cubic GaP [F-43m, No. 216], Si_Ga at the perfect screw dislocation, Burgers vector 1/2⟨110⟩, line along ⟨110⟩, core structure: glide set, reconstructed with a double period, one defect per 15.4 Å of line / DFT-r2SCAN / shortest interatomic distance from Si in the bulk crystal (charge state +1) 2.29 Å / net charge on the silicon atom from Löwdin population analysis, for the bulk defect with total charge +1 0.47 e